DFT results

r2SCAN+U predicts that ScAl2Mo3O9 (P-3) has a formation energy from the elements of -2.71 eV per atom.